First-principles data

According to r²SCAN+U, monoclinic ZnFe7Si4O16(010) in #14 has a cation-site H2O adsorption energy of -1.07 eV, a cation-site NH3 adsorption energy of -1.28 eV and a cation-site adsorption energy of H2O relative to that of NH3 of 0.21 eV.